Calculated properties

compound & space group & case & theory & mean magnitude of the group velocity on the Fermi surface [10⁵ m/s] \\
\hline
SnCuO$_2$ & P4mm, no. 99 & same cell size and shape as SnCdO$_2$ & DFT-LDA & 2.696 \\